First-principles data

r²SCAN run on BaPdF₆ (barium hexafluoropalladate(IV)) (R3̄) finished: maximum polar-mode LO frequency ωLO = 652 cm⁻¹
r²SCAN run on KBaVO₄ (Pnma) (remark: has imaginary modes) finished: maximum polar-mode LO frequency ωLO = 910 cm⁻¹
r2SCAN and HSE06 run on CuV₂O₆ (copper(II) metavanadate) (C2/c) finished: maximum polar-mode LO frequency ωLO = 1033 cm⁻¹
r²SCAN run on KLaFe(CN)6 (P-31c) finished: maximum polar-mode LO frequency ωLO = 2110 cm⁻¹
r2SCAN and r2SCAN+rVV10 run on MgZnSn2As4 (I-4) finished: maximum polar-mode LO frequency ωLO = 319 cm⁻¹
r²SCAN run on PrBS₃ (Pna2₁) finished: maximum polar-mode LO frequency ωLO = 891 cm⁻¹
r2SCAN and HSE06 run on Cu3Zn(OH)6Cl2 (R-3m) finished: maximum polar-mode LO frequency ωLO = 3541 cm⁻¹
r2SCAN and r2SCAN+rVV10 run on ordered BaSe₀.₅S₀.₅ (R3̄m) finished: maximum polar-mode LO frequency ωLO = 238 cm⁻¹
r2SCAN and r2SCAN+rVV10 run on GaPSe₄ (P2₁/c) finished: maximum polar-mode LO frequency ωLO = 475 cm⁻¹
r²SCAN run on BaSrSiO₄ (P2₁2₁2₁) finished: maximum polar-mode LO frequency ωLO = 1005 cm⁻¹
r2SCAN and r2SCAN+rVV10 run on K₃P (tripotassium phosphide) (P6₃/mmc) finished: maximum polar-mode LO frequency ωLO = 210 cm⁻¹
r2SCAN and r2SCAN+rVV10 run on SrLaAuSe₃ (Cmcm) finished: maximum polar-mode LO frequency ωLO = 197 cm⁻¹
r²SCAN run on ReGaSi (P4/nmm) finished: maximum polar-mode LO frequency ωLO = 482 cm⁻¹
r²SCAN run on AgAlP₂S₆ (Fdd2) finished: maximum polar-mode LO frequency ωLO = 614 cm⁻¹
r2SCAN and r2SCAN+rVV10 run on TlHgCl₃ (Pnma) finished: maximum polar-mode LO frequency ωLO = 285 cm⁻¹
r2SCAN and r2SCAN+rVV10 run on BaB₂Se₄ (Cc) finished: maximum polar-mode LO frequency ωLO = 792 cm⁻¹
r²SCAN run on Ga₂SiS (I4̄2d) finished: maximum polar-mode LO frequency ωLO = 418 cm⁻¹
r2SCAN+U+rVV10 and HSE06 run on Rb₃Mn₂Br₇ (I4/mmm) finished: maximum polar-mode LO frequency ωLO = 214 cm⁻¹
r²SCAN run on Cs₂PtH₆ (Fm3̄m) finished: maximum polar-mode LO frequency ωLO = 1770 cm⁻¹
r2SCAN and r2SCAN+rVV10 run on H₁₄SiC₄N₂F₆ (P1̄) finished: maximum polar-mode LO frequency ωLO = 3449 cm⁻¹
r²SCAN run on Ba₃PdSn₂O₉ (P3̄m1) finished: maximum polar-mode LO frequency ωLO = 758 cm⁻¹
r²SCAN run on MgGaON (Pca2₁) finished: maximum polar-mode LO frequency ωLO = 748 cm⁻¹
r2SCAN+U+rVV10 and HSE06 run on Co(SO₄)₂ (C2/m) finished: maximum polar-mode LO frequency ωLO = 1344 cm⁻¹
r²SCAN run on BaIn₂Si₃O₁₀ (P2₁/m) finished: maximum polar-mode LO frequency ωLO = 1099 cm⁻¹
r²SCAN run on PrP₃O₉ (praseodymium metaphosphate) (C222₁) finished: maximum polar-mode LO frequency ωLO = 1363 cm⁻¹
r²SCAN run on hexagonal elpasolite Cs2NaAlF6 (R-3m) finished: maximum polar-mode LO frequency ωLO = 636 cm⁻¹
r²SCAN run on YBiO4 (C2/c) finished: maximum polar-mode LO frequency ωLO = 651 cm⁻¹
r²SCAN run on Na₂C₃O₂ (C2/c) finished: maximum polar-mode LO frequency ωLO = 2070 cm⁻¹
r²SCAN run on chalcopyrite CuInS2 (I-42d) finished: maximum polar-mode LO frequency ωLO = 339 cm⁻¹
r2SCAN+U and HSE06 run on ZrVO₄ (I4₁/a) finished: maximum polar-mode LO frequency ωLO = 856 cm⁻¹
r²SCAN run on CaSc₂O₄ (calcium scandium oxide) (Cmcm) finished: maximum polar-mode LO frequency ωLO = 714 cm⁻¹
r²SCAN run on collinsite (Ca₂Mg(PO₄)₂·2H₂O) finished: maximum polar-mode LO frequency ωLO = 3288 cm⁻¹